LaCoRuP2 in I-4m2 | DFT (r2SCAN) | free-carrier plasma frequency: 3.81 eV | square root of the mean-square Fermi velocity: 5.02 ×10⁵ m/s | bulk resistivity × electron mean free path: 17.7 ×10⁻¹⁶ Ω m² | ħω_p,min: 3.68 eV | ω_p,max: 4.04 eV | resistivity scaling figure of merit ρλ for the best axis: 14.3 ×10⁻¹⁶ Ω m²
BiSe2 in C2/m | r2SCAN shifted to the HSE06 gap + SOC | long-wavelength limit of the optical refractive index n_∞: 4.24 | high-frequency relative permittivity: 18.0 | optical constant n at 589 nm: 4.56 | static electronic birefringence: 0.635 | Δn(589 nm): 0.455 | direct absorption onset at α = 1 μm⁻¹: 0.74 eV
RbAg2IrCl6 in R-3, 193Ir Mössbauer spectrum | r2SCAN+rVV10 | isomer shift at Ir nuclei with respect to a metallic Ir absorber: -1.94 mm/s
CsNaWS4 in P21/m | r2SCAN+rVV10 | volume per atom: 28.7 Å³/atom
Bi2CuAlS5 in Cmc2_1 | r2SCAN shifted to the HSE06 gap + SOC | RI at 589 nm (along a): 3.72 | b-axis refractive index at 589 nm: 3.67 | refractive index for 589 nm light polarised parallel to the c-axis: 3.91
NaCu2CmF8 in I422 | r2SCAN+U | valence band edge splitting ΔE_v between spin channels: 1.19 eV | E_CBM(opposite spin) − E_CBM: 2.51 eV
Ac2FePuO8 in P-1 | r2SCAN+U shifted to the HSE06 gap | theoretical absorption onset energy minus bandgap: 0.56 eV | direct absorption onset at α = 10 μm⁻¹: 2.89 eV | α_direct at λ = 589 nm: 0.00 per μm | ideal solar cell efficiency for a 0.5 μm thick absorber with direct absorption only: 7.8 %
PtCuAgIn in F-43m | DFT (r2SCAN) | dip position in the reflection spectrum: 400 nm | reflectance R(λ_dip): 30 %